{"compound": "Co5 Cu3", "space_group": "Fmm2", "system": "ε_biax = -1% in the (010) plane", "method": "LDA", "net magnetic moment [μB per atom]": 0.94}
{"compound": "Ba3HfTi2O9", "space_group": "Pmm2", "system": "+1.6% uniaxial strain along [010], other dimensions held", "method": "PBEsol", "remark": "doubtful", "hole mass (harmonic mean over directions) [m_e]": 1.213}
{"compound": "Al2 N1 P1", "space_group": "P3m1", "system": "+2% (0001) biaxial strain, out-of-plane dimension fixed", "method": "r2SCAN", "energy relative to the unstrained cell [meV/atom]": 9.972, "mean in-plane stress, positive in tension [GPa]": 5.250}
{"compound": "defect chalcopyrite HgGa2S4", "space_group": "I-4", "system": "+2% uniaxial strain along [001], other dimensions held", "observed": "unstrained HgGa2S4 (I-4): band gap = 2.84 eV (300 K, same data interpreted as direct gap, unpolarized, optical measurements)", "method": "PBE+D3(BJ)", "calculated band gap [eV]": 1.72}
{"compound": "BaWO3", "space_group": "Pm-3m", "method": "LDA", "Poisson's ratio (Hill average)": 0.288, "longitudinal speed of sound in a polycrystal [km/s]": 6.283, "transverse speed of sound in a polycrystal [km/s]": 3.430, "elastic Debye temperature [K]": 487.1}
{"compound": "B1 Ga2 In1 N4", "space_group": "P3m1", "system": "at a pressure of 8 GPa", "method": "r2SCAN", "mean electron effective mass [electron masses]": 0.22}
{"compound": "Li3 O4 Sb1", "space_group": "I4/mmm", "system": "ε_biax = +1.6% in the (001) plane", "method": "PET-OMAD-S (machine-learned potential)", "energy relative to the unstrained cell [meV/atom]": 4.507, "mean in-plane stress, positive in tension [GPa]": 4.690}
{"compound": "Ga5AlN6", "space_group": "P31m", "method": "LDA", "hole mass (harmonic mean over directions) [m_e]": 0.446}